First-principles data

Calculations on ZnAgIrMg (F-43m) with r²SCAN yield a shortest Ir–Zn distance of 2.69 Å and a shortest Mg–Ag distance of 2.69 Å.
With r²SCAN+rVV10, we obtain for NpSrRbBr6 (P-31c) a shortest Np–Br distance of 2.90 Å, a shortest Sr–Br distance of 3.03 Å and a shortest Rb–Br distance of 3.39 Å.
With r²SCAN+U, we obtain for MgV2O5B (Pbam) a main component Vzz of the EFG tensor at Mg of -1.89 ×10²¹ V/m², a η of the EFG at Mg of 0.12, an absolute value of the nuclear quadrupole coupling constant of magnesium of 9.12 MHz, a max. NQR freq. (Mg) of 2.73 MHz, a main component Vzz of the EFG tensor at B of 2.72 ×10²¹ V/m² and a η of the EFG at B of 0.05.
With r²SCAN, we obtain for AlMn (Pmma) an orbital-resolved DOS at EF for Mn 3d (eV⁻¹ per Mn atom) of 0.53 and an orbital-resolved DOS at EF for Al 3p (eV⁻¹ per Al atom) of 0.18.
Calculations on Al3Rh2NiZrHf2 (Amm2) with r²SCAN yield an electron occupation of the 5d subshell per hafnium atom of 2.9, a normalized first moment of the occupied Hf 5d projected density of states about EF of -2.67 eV, an electron occupation of the 4d subshell per zirconium atom of 3.0, a normalized first moment of the occupied Zr 4d projected density of states about EF of -2.50 eV, an electron occupation of the 3d subshell per nickel atom of 8.9 and a normalized first moment of the occupied Ni 3d projected density of states about EF of -2.31 eV.
Calculations on the Mössbauer signal from 119Sn nuclei in Sn6SbTe3Se2 (C2/m) with r²SCAN+rVV10 yield a site-averaged isomer shift δIS (CaSnO3 or SnO2 reference) of 3.32 mm/s.
Calculations on AuPd4Ba2Sb3 (P-4m2) with r²SCAN yield an orbital-resolved DOS at EF for Ba 5d (eV⁻¹ per Ba atom) of 0.41, an orbital-resolved DOS at EF for Pd 4d (eV⁻¹ per Pd atom) of 0.33, an orbital-resolved DOS at EF for Au 5d (eV⁻¹ per Au atom) of 0.094, an orbital-resolved DOS at EF for Sb 5s (eV⁻¹ per Sb atom) of 0.036 and an orbital-resolved DOS at EF for Sb 5p (eV⁻¹ per Sb atom) of 0.59.
Calculations on Zr4SnSiC2 (P-6m2) with HSE06 yield a calculated band-gap energy of 0.00 eV.
With r²SCAN+U, we obtain for SnNpNaBr6 (P-31c) an E_hull of 42 meV per atom and a crystallographic density Dx of 4.62 g/cm3.
With GW (G0W0 from r²SCAN), we obtain for InVO4 (Cmcm) a calculated band-gap energy of 5.37 eV.
Calculations on BaPbO2 (P21/c) with r²SCAN yield an E_hull of 33 meV per atom, an E_coh per atom of 4.70 eV per atom, a crystallographic density Dx of 7.73 g/cm3 and a DFT+SOC formation energy of -2.014 eV per atom.
With r²SCAN, we obtain for Ga3IrNb12 (Pmmm) a minimum Nb–Nb interatomic distance of 2.46 Å, a shortest Nb–Ga distance of 2.85 Å and a shortest Nb–Ir distance of 2.85 Å.